Simulation summary

Sr2LaRuO6 (strontium lanthanum ruthenium oxide) [P2_1/c, No. 14] was studied in r2SCAN, where its La quadrupolar coupling constant C_Q (absolute value) equals 17.2 MHz, its highest pure quadrupole resonance frequency of lanthanum equals 3.64 MHz, its zz component of the Ru electric-field-gradient tensor in its principal axis system equals 1.01 ×10²¹ V/m², its ruthenium electric field gradient (EFG) asymmetry parameter equals 0.68, its Ru quadrupolar coupling constant C_Q (absolute value) equals 11.3 MHz and its highest pure quadrupole resonance frequency of ruthenium equals 3.15 MHz.